DFT results

Formula, System, Functional, Remark, Initial-state In 1s binding-energy shift (relative to its element's mean in the defect-free film) [eV], Initial-state In 1s binding-energy shift (relative to the same atom without the defect) [eV]
non-crystalline InGaZnO4, "In atom (bonded to 4 O and 1 H; to 4 O without the defect; 1.81 Å from the defect) at an O vacancy with one H 3.5 Å away (charge -1; as H on metal; the missing O was bonded to 3 In and 1 Ga; the metals nearest to the vacant site are In at 1.6 Å, In at 1.8 Å, In at 2.2 Å, Zn at 3.5 Å and Ga at 3.6 Å)", r2SCAN, "not checked against measurements; a learned potential made the glass; metals trap two of the electrons, and in HSE06 such forms are almost never as stable as charge +1; without the cell's charged background, about 0.2 eV higher per unit of positive charge; with the core hole its sign may differ", -0.13, -0.01
amorphous ternary oxide containing indium and gallium in a mole ratio of 2 to 1, "In atom (bonded to 6 O; 3.56 Å from the defect) at an O vacancy holding one H (charge -1; as H on metal; the missing O was bonded to 1 In and 2 Ga; nearest metals In at 1.7 Å, Ga at 1.9 Å, Ga at 2.4 Å, In at 3.2 Å and Ga at 3.4 Å)", r2SCAN, "not checked against measurements; a learned potential made the glass; it may ionize in a larger cell; metals trap two of the electrons, and in HSE06 such forms are almost never as stable as charge +1; without the cell's charged background, about 0.2 eV higher per unit of positive charge; with the core hole its sign may differ", 0.22, 0.04